DFT results

r²SCAN run on B2 C2 La1 in P4/mbm, No. 127 finished: La 5d partial density of states at the Fermi level per eV per La atom = 0.47, La 4f partial density of states at the Fermi level per eV per La atom = 0.081, B 2p partial density of states at the Fermi level per eV per B atom = 0.088, C 2p partial density of states at the Fermi level per eV per C atom = 0.049
r²SCAN+rVV10 run on Au1 Sb1 Te1 in P21/c, No. 14 finished: Au 5d partial density of states at the Fermi level per eV per Au atom = 0.007, Sb 5s partial density of states at the Fermi level per eV per Sb atom = 0.001, Sb 5p partial density of states at the Fermi level per eV per Sb atom = 0.011, Te 5s partial density of states at the Fermi level per eV per Te atom = 0.001, Te 5p partial density of states at the Fermi level per eV per Te atom = 0.033
r²SCAN+rVV10 run on C10H4AgN2S8 in Pnnm, No. 58 finished: Ag 4d partial density of states at the Fermi level per eV per Ag atom = 0.004, C 2p partial density of states at the Fermi level per eV per C atom = 0.060, N 2p partial density of states at the Fermi level per eV per N atom = 0.005, H 1s partial density of states at the Fermi level per eV per H atom = 0.003, S 3p partial density of states at the Fermi level per eV per S atom = 0.14
r²SCAN run on strontium platinum gallium silicide (SrPt2GaSi) in P4/nmm, No. 129 finished: Sr 4d partial density of states at the Fermi level per eV per Sr atom = 0.54, Pt 5d partial density of states at the Fermi level per eV per Pt atom = 0.34, Ga 4s partial density of states at the Fermi level per eV per Ga atom = 0.047, Ga 4p partial density of states at the Fermi level per eV per Ga atom = 0.65, Si 3p partial density of states at the Fermi level per eV per Si atom = 0.47
r²SCAN run on lanthanum niobium oxide (La8Nb7O22) in Ccc2, No. 37 finished: La 5d partial density of states at the Fermi level per eV per La atom = 0.12, La 4f partial density of states at the Fermi level per eV per La atom = 0.027, Nb 4d partial density of states at the Fermi level per eV per Nb atom = 0.003, O 2p partial density of states at the Fermi level per eV per O atom = 0.003
r²SCAN run on intermetallic Rh4IrCu in C2/m, No. 12 finished: Rh 4d partial density of states at the Fermi level per eV per Rh atom = 1.62, Ir 5d partial density of states at the Fermi level per eV per Ir atom = 0.98, Cu 3d partial density of states at the Fermi level per eV per Cu atom = 0.46
r²SCAN run on intermetallic Sc3MgHf2 in P4/mmm, No. 123 finished: Sc 3d partial density of states at the Fermi level per eV per Sc atom = 0.87, Hf 5d partial density of states at the Fermi level per eV per Hf atom = 0.93
r²SCAN run on Pt9Ag3B5 in P-62m finished: Pt 5d partial density of states at the Fermi level per eV per Pt atom = 0.21, Ag 4d partial density of states at the Fermi level per eV per Ag atom = 0.055, B 2p partial density of states at the Fermi level per eV per B atom = 0.18
r²SCAN run on lanthanum silver indium germanide (La3AgIn3Ge2) in P-62m, No. 189 finished: Ge 4p partial density of states at the Fermi level per eV per Ge atom = 0.39
r²SCAN run on intermetallic Ca5Au6 in Immm, No. 71 finished: Ca 3d partial density of states at the Fermi level per eV per Ca atom = 0.52, Au 5d partial density of states at the Fermi level per eV per Au atom = 0.032
r²SCAN run on magnesium silver germanide (Mg2AgGe2) in P4/mbm, No. 127 finished: Ag 4d partial density of states at the Fermi level per eV per Ag atom = 0.074, Ge 4s partial density of states at the Fermi level per eV per Ge atom = 0.037, Ge 4p partial density of states at the Fermi level per eV per Ge atom = 0.35
r²SCAN run on potassium strontium actinium oxide (K2SrAcO4) in P2/m, No. 10 finished: Sr 4d partial density of states at the Fermi level per eV per Sr atom = 0.11, Ac 6d partial density of states at the Fermi level per eV per Ac atom = 0.016, Ac 5f partial density of states at the Fermi level per eV per Ac atom = 0.091, O 2p partial density of states at the Fermi level per eV per O atom = 0.79